DFT results

formula  space group  case  theory  result
Gd2Pd6In  P-3m1  -  DFT-HSE06  calculated electronic band gap 0.0 eV
Ti3Zr3VBi2  P-62m  -  r2SCAN+SOC  electronic DOS in a window of about ±0.2 eV centered on the Fermi energy 0.923 states/eV per atom
YCu2Al3  P6/mmm  -  r2SCAN+SOC  electronic DOS in a window of about ±0.2 eV centered on the Fermi energy 0.236 states/eV per atom
Au2AlGaO4  R-3m  in the Ag2AlGaO4 lattice  DFT-r2SCAN  GH 69.37 GPa; Young's modulus (Voigt–Reuss–Hill average) 185.8 GPa; stiffness matrix element C11 309.0 GPa; stiffness matrix element C12 111.8 GPa; stiffness matrix element C13 107.6 GPa
CS2  Cmce  -  GW (G0W0@r2SCAN)  calculated electronic band gap 6.2 eV
Sr3Fe2SnSe9  P-3m1  -  DFT-HSE06  magnetization M 0.5 μ_B/atom
hexagonal Co3N  -  alternating spin-up and spin-down (0001) planes  v2-sregTM  magnetization M 0.0 μ_B/atom
C6H16Al2Cl4N2  P-1  at a pressure of 1 GPa  DSH  calculated smallest valence-to-conduction band gap at the same k-point 9.470 eV
Sc2CoRh3Sn2  Fmmm  +1.5% [100] uniaxial strain  DFT-r2SCAN  atomic volume 16 Å³/atom
LaPdZn  Pnma  +1% [001] uniaxial strain  HSE12s  atomic volume 22 Å³/atom
MoPt5Cu4  P4/mmm  -  DFT-r2SCAN  electronic DOS in a window of about ±0.2 eV centered on the Fermi energy 0.697 states/eV per atom; GH 84.92 GPa; Young's modulus (Voigt–Reuss–Hill average) 226.2 GPa; stiffness matrix element C11 371.6 GPa; stiffness matrix element C12 136.1 GPa; stiffness matrix element C13 189.4 GPa
Sr2AgSb  Fm-3m  -  WC  lowest zone-center optical phonon frequency (negative if imaginary) 58.80 1/cm